DFT results

r²SCAN run on Sc7Ni2Te2 (0 1 1) in Imm2, orthorhombic finished: surface energy γ = 0.8 J m⁻²